Calculated properties

At the r2SCAN level, an O atom (bonded to 2 Ga and 1 Zn at 1.79 to 1.96 Å) in a-InGaZnO4 (melt-quench model no. 1, without defects) (remark: such values missed their lab check; a learned potential made the glass) shows a ¹⁷O quadrupolar coupling constant C_Q of 4.93 MHz and a η_Q of 0.65.